Computed values

Crystal	Space group	System	Method	Remark	Ionization potential [eV]
NbTeSeI₂	C2/m	sheet, 1-layer	TASK	-	5.0
In3BAs2Sb2	Cm	(010) surface, 6.3 Å film	r2SCAN meta-GGA	-	5.0
LaY₄As₅(1 0 0) surface	C2/m	thickness t = 11.9 Å	rMS-RPBEl	-	3.8
FeMoO4Cl	P4/nmm	sheet, 1 layer	optB88-vdW	not the ground state	7.7
RuSe₂	C2/m	sheet, 1-layer	r2SCAN+D3(BJ)	-	5.4
Sn₂STe(0 1 0) surface	Pmc2₁	thickness t = 13.8 Å	GGA-PBEsol	-	4.7
Ga2Si2O7	P21/c	(010) surface, 9.4 Å film	r2SCAN meta-GGA	-	8.1
LiSbO₃(11-20) surface	R-3c	thickness t = 5.2 Å	HISS	-	9.0
CoAsS	Pca21	(010) surface, 16.5 Å film	mTASK	-	5.0
HfGeSi₂O₈(1 0 0) surface	Cmm2	thickness t = 9.2 Å	HISS	-	8.8
HgZnS₂(0 1 0) surface	Cm	thickness t = 5.9 Å	HSE06 hybrid DFT	-	6.4
YCuSTe	P21/c	(010) surface, 3.7 Å film	GGA-PBEsol	-	4.4
K₂MgGeS₄(1 0 0) surface	I-42m	thickness t = 7.6 Å	HSE06 hybrid DFT	-	7.0
MgBiS₂Br(1 0 0) surface	C2/m	thickness t = 18.9 Å	HSE06 hybrid DFT	-	5.8
MgTe(1 0 0) surface	P4₂/mnm	thickness t = 11.6 Å	HSEsol	-	6.7
Hf₂Zr₃Se₁₀	C2/m	sheet, 2 ML	TASK	-	6.0